DFT results

crystal  case  method  result
first transition state in the aqueous cleavage of the Zr-O bond of ZrF3-OSi(OH)3 (a cluster model of a silicate of Zr) by H3PO4  3 further explicit waters, etchant at 1 mol/L, a path on which the metal first binds the new group; at this point: Zr-O forms  B3LYP-D4/C-PCM  Zr-O bond distance (bond to the leaving group) 2.027 Å; imaginary frequency magnitude 65 cm^-1; r(Zr–O, forming) 3.074 Å; angle of the bond being formed to the leaving-group bond 80 degrees
the first intermediate in the aqueous cleavage of the Zr-O bond of Zr(OH)3-OZr(OH)3 (a cluster model of ZrO2) by F⁻  1 further explicit water, etchant at 1 mol/L, a path on which the metal first binds the new group; at this point: with the bond whole and a new group other than water on the metal  B3LYP-D4/C-PCM  Zr-O bond distance (bond to the leaving group) 1.988 Å; Zr–F distance to the incoming group 2.037 Å; angle between the newly formed bond and the leaving-group bond 96 degrees
second transition state of attack by aqueous HF with H3O⁺ on the ZrO2 model cluster ZrF3-OZr(OH)3 (Zr–O cleavage pathway)  3 further explicit waters, etchant at 1 mol/L, its parts already together, a path on which the metal first binds the new group; at this point: Zr-O breaks  B3LYP-D4/C-PCM  Zr-O bond distance (bond to the leaving group) 3.065 Å; imaginary frequency magnitude 71 cm^-1
third transition state in the aqueous cleavage of the Zr-O bond of Zr(OSiH3)2(OH)-OSiH3 (a cluster model of a silicate of Zr) by HF with H3O⁺  3 further explicit waters, etchant at 1 mol/L, its parts already together, a path on which the metal first binds the new group; at this point: Zr-O breaks  B3LYP-D4/C-PCM  Zr-O bond distance (bond to the leaving group) 3.081 Å; imaginary frequency magnitude 88 cm^-1
protonolysis reaction Zr(CH3O)Cl3(g) + CH3OH(g) → Zr(CH3O)2Cl2(g) + HCl(g)  -  ωB97X-D3(BJ)  Zr–O internuclear separation for the new bond in the first-listed product 1.89 Å; Mayer bond index for the Zr-O bond formed in the first product 0.99; Hirshfeld stockholder charge on the first product's zirconium atom 0.75 e; length of the newly formed H–Cl bond in the second product 1.28 Å; Mayer bond order (MBO) of the newly formed H–Cl bond in the second product 0.99